Formula	Symmetry	System	measured	Theory	Remark	Result
monoclinic gallium orthoniobate (GaNbO4)	No. 12	-	-	r2SCAN	-	conduction-band effective mass 1.77 m_0
orthorhombic YMoN3	No. 26	(110) facet, t_film = 12.1 Å	-	r2SCAN	-	conduction band minimum below the vacuum level 4.55 eV
NaCaYF6	P3	neutral F vacancy (next to 2 Ca, 8 F, 1 Na and 1 Y), 27-atom cell, from the pure elements	-	AM05	doubtful: it includes the strain energy of another functional's geometry	formation enthalpy 6.72 eV
orthorhombic GaAl2PSb2	No. 44	-	-	PET-OMAD-S+D3(BJ) (machine-learned potential)	-	E_form -0.14 eV per atom
orthorhombic ordered CdS0.5Se0.25Te0.25	No. 38	neutral antisite S on the Te sublattice (S_Te), supercell of 32 atoms	-	r2SCAN	-	mean outward displacement of first-shell atoms from the defect site -0.212 angstrom; largest displacement magnitude among host-lattice atoms 0.215 angstrom
TiTaMo2	P4/mmm	Sc substituting for Ta, 1 in 8	-	MS-PBEl	-	density of states N(E) averaged over approximately EF ± 0.4 eV 1.259 states/eV per atom
rhombohedral ScZr3Ru4	No. 166	(10-10) facet, t_film = 3.9 Å	-	PBEsol	-	vacuum work function 3.59 eV
monoclinic Hf2PdSi2	No. 12	(100) facet, t_film = 4.5 Å	-	r2SCAN	-	vacuum work function 4.12 eV
WMo3Se8	Imm2	neutral Mo interstitial, 24-atom cell	-	HSE06	-	theoretical largest spacing between adjacent energy levels near the Fermi level 0.488 eV; theoretical energy separation between the highest filled and lowest empty states 0.000 eV
α-GeTe	R3m	Ag substituting for Ge, 1 in 16	undoped GeTe (R3m): optical gap = 0.5 eV	TM	-	theoretical largest spacing between adjacent energy levels near the Fermi level 0.503 eV; theoretical energy separation between the highest filled and lowest empty states 0.000 eV
Sc2Zn2Sn	-	film, in (100) orientation,, thickness ≈ 10 Å, indices referred to the ordered cell, Hf substituted for the outermost Sc	-	PBEsol	-	nearest-neighbor distance averaged over all atoms 2.654 angstrom; separation of the outermost nuclei along the surface normal 9.024 angstrom; substituent–host NN distance in the slab 2.732 angstrom
orthorhombic Mo3ReS6Te2	No. 25	-	-	LDA	-	density of states N(E) averaged over approximately EF ± 0.4 eV 0.252 states/eV per atom